Ca5Ni15B4 (space group P63/mmc) by r²SCAN -> mean Bader charge (Ca) 1.30 e, mean Bader charge (Ni) -0.36 e, mean Bader charge (B) -0.30 e
potassium gallium protactinium bromide (KGa₂PaBr₈) (space group P2/m, monoclinic) by r²SCAN+rVV10 shifted to the HSE06 gap -> computed onset above band gap 0.22 eV, onset of direct absorption at 10 per μm 2.06 eV, direct absorption at 589 nm 12 per μm, efficiency of an ideal solar cell 0.5 μm thick by direct absorption 21.4 %
rubidium scandium plutonium oxide (Rb₂ScPu₃O₁₂) (space group C2, monoclinic) by r²SCAN -> electron mass (at 22° from the normal to the ab plane) 3.9 m_e, electron mass (along b) 8.8 m_e, electron mass (along [10−1]) 36 m_e
MnSbF₂ (space group R3̄m, rhombohedral) by r²SCAN+U+rVV10 -> states at Fermi level with spin-orbit coupling 0.23 per eV per atom
vanadium tungsten boride (V₃W₃B₄) (space group Amm2, orthorhombic) by r²SCAN -> colour CIELAB (L*) 80, colour CIELAB (a*) -1, colour CIELAB (b*) 6, colour CIELAB (C*) 6
lanthanum zinc germanide (LaZn₂Ge₂) (space group P4/nmm, tetragonal) by r²SCAN -> computed band gap 0.0 eV
Ba2InF8 (space group C2/m) by r²SCAN -> mean electron mass 6.40 electron masses
LiPr4CuO8 (space group Cmmm) by r²SCAN -> electron mass (along c) 2.0 m_e, electron mass (along a) 2.2 m_e